Calculated properties

Al₂N₆Sc₃Y (C2, monoclinic) by HSE06 (remark: doubtful: it includes the strain energy of another functional's geometry) → mixing enthalpy with respect to C2 ScYN₂ and C2 ScAlN₂ 70.64 meV/atom
Sc3Y2AlN6 (C2) by PBEsol (remark: doubtful: it includes the strain energy of another functional's geometry) → mixing enthalpy with respect to C2 ScYN₂ and C2 ScAlN₂ 56.83 meV/atom